Calculated properties

Mg2LaI7 in Cmcm, orthorhombic
functional: a calculation of effective masses (r²SCAN on HSE06+D3's structure, without spin-orbit coupling)
remark: or more
electron mass in the heaviest direction: 50 mₑ